Simulation summary

Crystal, Symmetry, Case, Method, Voronoi spin population of the atom [electrons]
4H-SiC, P63mc, "Os on Si's site, 4H polytype, charge +2, spin 1, on the quasi-cubic site of Si, about C3v symmetry, nucleus: Si with 4 C at 1.87 to 1.94 Å, 3.16 Å from the atom with the most spin, mean of 9 alike", r2SCAN on HSE06 geometries, 0.027
baddeleyite-type hafnium dioxide, -, "Os at the Hf position, charge +3, spin 1/2, about C1 symmetry, nucleus: Hf with 7 O at 2.03 to 2.27 Å, 3.46 Å from the atom with the most spin", r2SCAN on HSE06 geometries, 0.005